DFT results

1. LaMnSi [P4/nmm]: DFT-r2SCAN μ_0M (r2SCAN) 0.00 T
2. MgP2O6 [C222]: DFT-HSE06 total magnetic moment per atom 0.00 μB/atom
3. Cr4O11 [P1], element: Li: DFT-r2SCAN average voltage V_ave on Li uptake 4.58 V, theoretical specific capacity for lithium insertion 69 mAh/g
4. Cs2LiAuF6 [P4/mmm]: DFT-r2SCAN total magnetic moment per atom 0.00 μB/atom
5. BaHAt [P4/nmm]: G0W0@r²SCAN (with r²SCAN's spin-orbit coupling added) smallest direct bandgap in single-shot GW (G₀W₀) with spin–orbit effects 3.83 eV, computed Eg,dir − Eg (G0W0+SOC) 0.00 eV
6. V2CN [R-3m]: DFT-PBE G-modulus 178 GPa, Young's modulus of elasticity 446 GPa
7. SrGe(BO3)2 [R-3]: DFT-PBE computed Eg 4.24 eV
8. Pt2BPS2 [P21]: DFT-HSE06 computed lowest direct bandgap 1.42 eV, D_calc 9.53 g/cm^3, ΔE vs. competing phases 157 meV per atom